Computed values

gaseous BH(iPr)2, name: diisopropylborane by G0W0@ωB97X-D3(BJ)//ωB97X-D3(BJ) -> binding energy of occupied level 1 (counted from the highest, with levels of like energy grouped) 10.3 eV, binding energy of occupied level 2 (counted from the highest, with levels of like energy grouped) 10.8 eV, binding energy of occupied level 3 (counted from the highest, with levels of like energy grouped) 12.1 eV, binding energy of occupied level 4 (counted from the highest, with levels of like energy grouped) 12.5 eV, binding energy of occupied level 5 (counted from the highest, with levels of like energy grouped) 13.5 eV, binding energy of occupied level 6 (counted from the highest, with levels of like energy grouped) 13.7 eV
gaseous GaMe2Cl, name: chlorodimethylgallium by G0W0@ωB97X-D3(BJ)//ωB97X-D3(BJ) -> binding energy of occupied level 1 (counted from the highest, with levels of like energy grouped) 10.3 eV
gaseous GaH(NMe2)2, name: bis(dimethylamido)hydridogallium by G0W0@ωB97X-D3(BJ)//ωB97X-D3(BJ) -> binding energy of occupied level 1 (counted from the highest, with levels of like energy grouped) 8.0 eV
gaseous Mn(CF3)(CO)5, name: pentacarbonyl(trifluoromethyl)manganese by G0W0@ωB97X-D3(BJ)//ωB97X-D3(BJ) (remark: not checked against measurements) -> binding energy of occupied level 1 (counted from the highest, with levels of like energy grouped) 9.1 eV, binding energy of occupied level 2 (counted from the highest, with levels of like energy grouped) 9.5 eV, binding energy of occupied level 3 (counted from the highest, with levels of like energy grouped) 10.5 eV, binding energy of occupied level 4 (counted from the highest, with levels of like energy grouped) 14.3 eV, binding energy of occupied level 5 (counted from the highest, with levels of like energy grouped) 14.5 eV, binding energy of occupied level 6 (counted from the highest, with levels of like energy grouped) 15.3 eV